{"compound": "vacancy-compensated Ba-doped ZrO2 in the antipolar Pbca structure, 3.12% Ba on cation sites, 1.56% V_O on O sites", "system": "polar-phase (001) in-plane lattice, ε_∥ = -2%, this phase in its lowest-energy epitaxial orientation, single quasirandom Zr31BaO63 supercell", "method": "HSE06 on r2SCAN+rVV10 geometries", "remark": "not checked against measurements", "energy referenced to the polar Pca21 film [meV per formula unit]": -35.5}
{"compound": "Al-doped m-HfO2 (P21/c), 6.25 cat% Al, with 1.56% compensating O vacancies", "system": "polar-phase (111) in-plane lattice, ε_∥ = -1%, this phase in its lowest-energy epitaxial orientation, single quasirandom Hf30Al2O63 supercell", "method": "DFT (r2SCAN)", "remark": "not checked against measurements; the monoclinic phase is strongly distorted", "energy referenced to the polar Pca21 film [meV per formula unit]": -15.3}
{"compound": "P42/nmc tetragonal Hf0.5Zr0.5O2, Sc on 6.25% of cation sites, compensating O vacancies on 1.56% of O sites", "system": "polar-phase (111) in-plane lattice, ε_∥ = +3%, this phase in its lowest-energy epitaxial orientation, single quasirandom Hf15Zr15Sc2O63 supercell", "method": "DFT (PBEsol)", "remark": "the same calculation in r2SCAN+rVV10 missed its lab check; the tetragonal cell is distorted, and is tetragonal only on average", "energy referenced to the polar Pca21 film [meV per formula unit]": -2.6}
{"compound": "P42/nmc tetragonal Hf0.5Zr0.5O2, Ca on 3.12% of cation sites, compensating O vacancies on 1.56% of O sites", "system": "polar-phase (001) in-plane lattice, ε_∥ = 0%, this phase in its lowest-energy epitaxial orientation, single quasirandom Zr16Hf15CaO63 supercell", "method": "DFT (r2SCAN)", "remark": "the same calculation in r2SCAN+rVV10 missed its lab check", "energy referenced to the polar Pca21 film [meV per formula unit]": 44.6}
{"compound": "Ti-doped tetragonal Hf0.5Zr0.5O2 (P42/nmc) with 6.25% of the cation sites substituted", "system": "polar-phase (111) in-plane lattice, ε_∥ = -2%, this phase in its lowest-energy epitaxial orientation, single quasirandom Hf15Zr15Ti2O64 supercell", "method": "DFT (r2SCAN)", "remark": "the same calculation in r2SCAN+rVV10 missed its lab check; the tetragonal cell is distorted, and is tetragonal only on average", "energy referenced to the polar Pca21 film [meV per formula unit]": -2.0}
{"compound": "orthorhombic Pca2₁ HfO2", "system": "in-plane cell vectors of the polar phase's (001) plane scaled by -1% biaxial strain, own orientation of lowest energy", "method": "DFT (r2SCAN)", "remark": "not checked against measurements", "energy referenced to the polar Pca21 film [meV per formula unit]": 0.0}
{"compound": "Si-doped tetragonal ZrO2 (P42/nmc) with 6.25% of the cation sites substituted", "system": "polar-phase (111) in-plane lattice, ε_∥ = -1%, this phase in its lowest-energy epitaxial orientation, single quasirandom Zr30Si2O64 supercell", "method": "DFT (PBEsol)", "remark": "the same calculation in r2SCAN+rVV10 missed its lab check", "energy referenced to the polar Pca21 film [meV per formula unit]": -41.3}
{"compound": "HfO2 + 6.25 at.% Si (cation basis), orthorhombic Pbca, antipolar", "system": "polar-phase (111) in-plane lattice, ε_∥ = -2%, this phase in its lowest-energy epitaxial orientation, single quasirandom Hf30Si2O64 supercell", "method": "DFT-LDA", "remark": "not checked against measurements", "energy referenced to the polar Pca21 film [meV per formula unit]": -7.0}
{"compound": "vacancy-compensated Mg-doped Hf0.5Zr0.5O2 in the antipolar Pbca structure, 3.12% Mg on cation sites, 1.56% V_O on O sites", "system": "polar-phase (111) in-plane lattice, ε_∥ = +3%, this phase in its lowest-energy epitaxial orientation, single quasirandom Zr16Hf15MgO63 supercell", "method": "DFT (r2SCAN)", "remark": "not checked against measurements", "energy referenced to the polar Pca21 film [meV per formula unit]": 11.2}
{"compound": "monoclinic (P21/c) Hf0.5Zr0.5O2 with Ge on 6.25% of the cation sites", "system": "clamped to the polar phase's (001) plane at +2% biaxial strain, in its own lowest orientation, one quasi-random Hf15Zr15Ge2O64 cell", "method": "r2SCAN+rVV10", "remark": "not checked against measurements", "energy referenced to the polar Pca21 film [meV per formula unit]": -61.3}
{"compound": "tetragonal-phase ZrO2 with space group P42/nmc", "system": "in-plane cell vectors of the polar phase's (001) plane scaled by -2% biaxial strain, own orientation of lowest energy", "method": "r2SCAN+rVV10", "remark": "this method missed its lab check", "energy referenced to the polar Pca21 film [meV per formula unit]": 18.0}
{"compound": "Ge-doped tetragonal ZrO2 (P42/nmc) with 6.25% of the cation sites substituted", "system": "polar-phase (111) in-plane lattice, ε_∥ = +1%, this phase in its lowest-energy epitaxial orientation, single quasirandom Zr30Ge2O64 supercell", "method": "DFT-LDA", "remark": "the same calculation in r2SCAN+rVV10 missed its lab check", "energy referenced to the polar Pca21 film [meV per formula unit]": -24.1}